DFT results

[LDA (VWN)] gadolinium ruthenium nickel silicide (GdRuNiSi2) (space group I-4m2), under uniaxial strain of +2.25% in the [001] direction: density of states N(E) averaged over approximately EF ± 0.2 eV = 0.508 states/eV per atom, spin polarization around the Fermi energy = -2.03 %, maximum atom-resolved spin moment = 6.943 Bohr magnetons